orthorhombic intermetallic HfTiNb₆ in Cmmm, W_Nb (next to 2 Hf, 10 Nb and 2 Ti), 1 out of 24
functional: HSE06
remark: doubtful: it includes the strain energy of another functional's geometry
substitution energy: -0.05 eV

tetragonal barium iron tin oxide Ba₃Fe₂SnO₉ in P4/mmm, Cr_Fe, 1 out of 4
functional: r2SCAN
remark: doubtful: the run may have ended in a false, metastable or unconverged electronic or spin state
substitution energy: -1.86 eV